DFT results

formula & system & theory & remark & log10 of the relative uptake rate on Ru(0001) versus SiOCH at 150 °C & log10 of the relative uptake rate on Ru(0001) versus SiOCH at 250 °C \\
\hline
bare Ru(0001) surface versus a methylated amorphous SiO2 surface used to model SiOCH, with 2.8 Si-CH3 and 1.4 OH per nm² & initial uptake of bis(cyclopentadienyl)ruthenium after the inhibitor butylphosphonic acid (100 Pa; a full layer wherever it stays), P_prec = 10 Pa & transition-state theory on r²SCAN+rVV10 (no better than guessing on published processes) & this method missed its lab check on sticking probabilities; first steps on ideal surfaces, not a film's selectivity; one patch of a glass that a learned potential made; the slab may have a lower form; this approach missed its lab check on selectivity; uptake on Ru(0001) is rough & -36.4 & -29.5 \\